We ran PW91 on a two-dimensional (2D) nanosheet of ordered Cd0.5Zn0.5F2 (+3.6% uniaxial strain along a shortest lattice vector) and found that its electron effective mass m* is 0.56 m_0.
We ran LDA on a two-dimensional (2D) nanosheet of ordered InTe0.5Se0.5 (-2% uniaxial strain in its plane, at right angles to a shortest lattice vector) and found that its total energy per atom referenced to zero strain is 2.350 meV/atom and its 2D uniaxial stress σ (positive in tension) is -1.005 N/m.
Experiment gives Cd0.2Hg0.8Te (alloy, F-43m) a Young's modulus of 48.1 GPa (single crystal, (111) face, Bridgman-grown). We ran r²SCAN on ordered Cd0.2Hg0.8Te (Imm2) and found that its GH is 13.74 GPa, its E_Hill is 36.99 GPa, its Poisson's ratio (Voigt–Reuss–Hill average) is 0.346, its polycrystalline longitudinal elastic wave velocity vl is 2.837 km/s, its aggregate shear-wave velocity VS is 1.376 km/s and its ΘD (elastic) is 140.0 K.
We ran PBEsol on NiCu2Al3 (P4/mmm) and found that its ρλ figure of merit for c-axis transport is 13.89 10⁻¹⁶ Ω m².